First-principles data

## As2Te3 (P31), (0001) surface
r²SCAN+rVV10 results
specific surface energy: 0.23 J m-2